Calculated properties

pristine (001) facet of m-HfO2, surface Hf atom (bonded to 6 O, and to F of the adsorbate; 1.1 Å below the adsorbate-free surface's top heavy atom) beside reacted WF6 (split into F5OW (with O from the slab, on Hf) and F (on Hf)), adsorbed at a surface density of 0.95 × 10¹⁴ per cm² by HSE06 ΔSCF on r2SCAN+rVV10 geometries (remark: its lab check passed, but had no case like this; the surface is metastable, as it has a lower form; other products may be lower; less sure for a transition metal in a compound) -> ΔE_B(Hf 4f7/2) relative to the substrate line -0.14 eV